[r²SCAN] Rh2Si (Pnma), interstitial Rh (remark: not checked against measurements): migration volume (along c) = 0.4 Å³, Vineyard attempt frequency (along c) = 20 THz, magnitude of the saddle's imaginary frequency (along c) = 1.4 THz
[r2SCAN on HSE06 geometries] α-Ge, V_Ge–V_Ge center, at the measured lattice, charge -2, spin 1, about C2h symmetry, nucleus: Ge with 3 Ge at 2.49 to 2.51 Å, 3.35 Å from the atom with the most spin, mean of 2 alike (remark: the ground state is unsure; probably depends on the cell's size): net spin on the atom (in its Voronoi cell) = 0.088 electrons
[harmonic transition-state theory on RPBE//rev-vdW-DF2] dissociation of adsorbed CH3C(CH)C(CH2)CH2 into adsorbed CH3C(C)C(CH2)CH2 and H on Ru(10-15): log10 of the forward rate constant in s⁻¹ (200 °C) = 10.8, log10 of the forward rate constant in s⁻¹ (300 °C) = 11.3, log10 of the forward rate constant in s⁻¹ (400 °C) = 11.6, log10 of the backward rate constant in s⁻¹ (300 °C, per site at unit coverages) = 5.6
[r2SCAN-D4//ωB97X-D3(BJ)] the gas-phase dissociative ionization e⁻ + PtHMe3 → PtHMe2 + CH3⁺ + 2 e⁻ (remark: not checked against measurements): thermochemical threshold energy at 0 K = 11.82 eV
[transition-state theory on optB88-vdW//r2SCAN+rVV10] a-Si3N4 with 4.3 NH2/nm² and 4.3 NH/nm², HfI4 adsorbed on a full inhibitor layer of acetic acid (bound by AcOH + NH2* → C2H3O2* + NH3; 4.3 per nm²), less one molecule per cell,, 1.16 nm² cell (remark: not checked against measurements; one patch of a glass that a learned potential made; the slab has a lower form; with estimated vibrations): Arrhenius activation energy of molecular desorption (250 °C) = 1.80 eV, log10 of the rate constant of molecular desorption in s⁻¹ (150 °C) = -2.8, log10 of the rate constant of molecular desorption in s⁻¹ (250 °C) = 1.3, log10 of the rate constant of molecular desorption in s⁻¹ (350 °C) = 4.1
[rev-vdW-DF2] HCN(ads) on Mo3Si(110) with Si termination (remark: this method missed its lab check): adsorption energy (negative if bound) = -1.54 eV, formation energy (against CH4(g), NH3(g) and H2(g)) = 1.67 eV
[PBE0-D3(BJ)] gas-phase reaction MoF5(SMe) → MoF5 + SMe (remark: not checked against measurements): bond dissociation enthalpy at 298 K = 130.2 kJ/mol, reaction entropy at 298 K and 1 bar = 183 J/(mol K)
[r2SCAN + Boltzmann transport] Ti3AlC2 (P63/mmc, no. 194) (remark: this method missed its lab check): phonon-limited resistivity at 373 K (along a) = 16.6 μΩ cm, phonon-limited resistivity at 373 K (along c) = 86.0 μΩ cm, phonon-limited resistivity at 373 K (averaged over directions) = 22.7 μΩ cm
[r2SCAN with half a core hole] amorphous indium gallium zinc oxide with an atomic ratio of In:Ga:Zn = 3:1:1, O atom (neighbours Ga at 1.91 Å (which has 5 O), Zn at 1.98 Å (4 O), Zn at 2.06 Å (5 O), In at 2.08 Å (6 O); 3.38 Å from the defect) at an O vacancy (charge 0; the missing O was bonded to 2 In and 1 Zn; nearest metals In at 1.7 Å, Zn at 1.8 Å, In at 1.9 Å, In at 3.3 Å and Zn at 3.3 Å) (remark: such values missed their lab check; a learned potential made the glass; it may ionize in a larger cell; includes a lasting rearrangement of the glass): shift of the onset of the O K-edge absorption (relative to the same atom without the defect) = -0.09 eV, shift of the centroid of the O K-edge absorption (relative to the same atom without the defect) = 0.24 eV
[r²SCAN] amorphous In-Ga oxide (In:Ga = 3:1), Ga atom (bonded to 4 O; to 5 O without the defect; 2.81 Å from the defect) at interstitial H (charge +1; as a hydroxyl; nearest metals In at 2.6 Å, In at 2.6 Å, Ga at 2.8 Å, In at 2.8 Å and In at 3.2 Å) (remark: not checked against measurements; a learned potential made the glass; includes a lasting rearrangement of the glass; without the cell's charged background, about 0.2 eV higher per unit of positive charge; with the core hole its sign may differ): initial-state Ga 1s binding-energy shift (relative to its element's mean in the defect-free film) = -0.04 eV, initial-state Ga 1s binding-energy shift (relative to the same atom without the defect) = 0.10 eV
[harmonic transition-state theory on r2SCAN+rVV10//rev-vdW-DF2] reaction NO* → N* + O* on Sc/Si-terminated ScSi(010) (axes c < a < b) (remark: the same calculation in rev-vdW-DF2 missed its lab check on barriers; the program warned about an electronic state): log10 of the backward rate constant in s⁻¹ (300 °C, per site at unit coverages) = -7.8
[ωB97M-V/SMD//B3LYP-D4] wet-etch step in which aqueous OH⁻ cleaves the Ge-H bond of the Ge cluster model GeH(GeH3)(OH)-H, 3 further explicit waters, etchant at 1 mol/L, associative path (remark: this method missed its lab check): electronic energy of the reactant complex relative to the separated reactants = -44.6 kJ/mol, electronic energy of the first transition state relative to the separated reactants (Ge-O forms and H transfer) = -14.8 kJ/mol, electronic energy of the first intermediate relative to the separated reactants (adduct) = -38.2 kJ/mol, electronic energy of the second transition state relative to the separated reactants (Ge-H breaks) = 39.5 kJ/mol, electronic energy of the second intermediate relative to the separated reactants (with the bond broken and a new group on the center) = 24.2 kJ/mol, electronic energy of the third transition state relative to the separated reactants (H transfer) = 39.0 kJ/mol
[LAK on r2SCAN geometries] amorphous indium gallium zinc oxide with an atomic ratio of In:Ga:Zn = 1:1:2, O atom (bonded to 2 In and 2 Zn at 1.97 to 2.12 Å), defect-free, quenched sample 6 (remark: such values missed their lab check; a learned potential made the glass): quadrupole coupling C_Q of ¹⁷O = 1.49 MHz
[RPBE//rev-vdW-DF2] adsorbed O atom on O-precovered Ir(211), precoverage 7.7 × 10¹⁴ cm⁻², 1.82 nm² cell (remark: the same calculation in rev-vdW-DF2 missed its lab check on clean surfaces; the clean surface's cell may differ in width): change in adsorption energy from the clean surface (positive if weaker) = 1.44 eV
[HSE] MgO (Fm-3m, no. 225), V_Mg defect, charge +1, spin 3/2, about C2v symmetry, nucleus: O with 5 Mg at 2.12 to 2.23 Å, with the most spin, mean of 2 alike (remark: HSE06, which gave the structure, may spread the hole too far): principal ¹⁷O hyperfine value (smallest in size) = 22.5 MHz, principal ¹⁷O hyperfine value (middle in size) = 23.5 MHz, principal ¹⁷O hyperfine value (largest in size) = -91.6 MHz, core-polarization part of the isotropic ¹⁷O hyperfine coupling = 32.4 MHz
[HSE06 on r2SCAN geometries] amorphous InGaZnO4 (cooled at 3 K/ps), In atom (bonded to 5 O; to 4 O without the defect; 3.47 Å from the defect) at an O vacancy (charge 0; the missing O was bonded to 3 Ga; nearest metals Ga at 1.7 Å, Ga at 1.9 Å, Ga at 2.4 Å, Ga at 2.8 Å and Zn at 3.3 Å) (remark: such values missed their lab check, which had only other elements; a learned potential made the glass): quadrupole coupling C_Q of ¹¹⁵In = 163 MHz
[CCSD(T)//ωB97X-D3(BJ)] gas-phase formation of TaBr4Cl and HBr from TaBr5 and HCl by protonolysis (remark: the same calculation in ωB97M-V missed its lab check on transition metals' reaction enthalpies): reaction enthalpy at 298 K = -0.3 kJ/mol
[RPBE] single magnesium atom on the (111) face of nickel: distance to the nearest Ni atom (at its lowest site) = 2.54 Å, height above the clean surface's outermost atom (at its lowest site) = 2.06 Å, Bader charge (at its lowest site) = 1.10 e, magnitude of its Hirshfeld spin moment (at its lowest site) = 0.03 μB, energy in the hcp hollow less that in the fcc hollow = -0.011 eV
[HSE06 on r2SCAN geometries] Sb-doped Ge (Fd-3m, 3.12 at.% substitutional Sb, 1.4×10²¹ cm⁻³), periodic array of neutral dopants, at the undoped r2SCAN lattice, no spin-orbit coupling, conduction band edge taken at L (remark: not checked against measurements; the sampled k-points may miss some valleys): Fermi level above the conduction band edge = 0.484 eV
[r²SCAN] Ga dangling bond (backed by two As and one O) with added H near the interface of Al2O3 on Ga-terminated GaAs(001), 0.5 Å into the GaAs from interface 2, the lower cation-terminated (001) face of GaAs against Al2O3 (remark: one site in one model; a lower structure may be missing; not checked against measurements): passivation reaction energy (negative if exothermic) exchanging atoms with H2 molecules (Fermi level at mid-gap of GaAs) = -0.82 eV
[r2SCAN+rVV10] pristine tungsten (110) substrate, N atom (in H7NSi3; bonded to 3 Si, and to W of the surface) of reacted trisilylamine (split into H8NSi3 (on W) and H (on W)), coverage 0.88 per nm² (remark: other products may be lower): shortest bond length N-Si = 1.81 Å, longest bond length N-Si = 1.83 Å, bond length N-W (to the surface) = 2.27 Å, height above the adsorbate-free surface's top heavy atom = 2.3 Å
[optB88-vdW//r2SCAN+rVV10] bare Mo(110), reaction MoCl5 → MoCl4* + Cl* at a full inhibitor layer of pyridine (bound by pyridine → C5H4N* + ½ H2; 4.6 per nm²), less one molecule per cell,, 1.54 nm² cell (remark: not checked against measurements): reaction energy (from the separated reactants to the adsorbed products) = -2.65 eV
[PBEsol on r2SCAN geometries] amorphous HfO2 between TiN(001) electrodes, model's 2 Hf atoms bonded to five O in the amorphous HfO2 in a stack (remark: atoms' shifts narrowly missed their lab check; one small model of the interface; the stack has a lower, rebuilt form; the shift's zero is unsure by a few tenths of an eV; the frozen core made Hf's shifts 21% too large in test molecules): mean initial-state Hf 4f binding-energy shift (relative to the mean line 3 to 5.5 Å from the metal in the amorphous HfO2) = -0.04 eV, lowest initial-state Hf 4f binding-energy shift (relative to the mean line 3 to 5.5 Å from the metal in the amorphous HfO2) = -0.31 eV, highest initial-state Hf 4f binding-energy shift (relative to the mean line 3 to 5.5 Å from the metal in the amorphous HfO2) = 0.23 eV
[r2SCAN+rVV10] polar orthorhombic (Pca21) HfO2 with Sc on 12.5% of the cation sites and F on 6.25% of the anion sites, stress-free, one quasi-random Hf28Sc4O60F4 cell, uniform polarization reversal with oxygen crossing the cation planes, through Pbcm (remark: not checked against measurements): switching barrier = 145.7 meV per formula unit, energy of the reversed state relative to the start, with the dopants left in place = -0.1 meV per formula unit, spontaneous polarization (half the charge switched along c) = 64.2 μC/cm²